Simulation summary

## Cd4Bi2O in I4/mmm, #139
MACE-MPA-0 (machine-learned potential) results
E_form: -0.2 eV atom⁻¹

## In2PSb in P3m1
BEEF-vdW results
E_form: -0.1 eV atom⁻¹

## BaSrZn2SiGe in P3m1, #156
r2SCAN+SOC results
E_form: -0.6 eV atom⁻¹

## Pt2Co5NiGe4 in Fmm2, #42
HSE06 results
remark: doubtful: the cell isn't fully relaxed
E_form: -0.2 eV atom⁻¹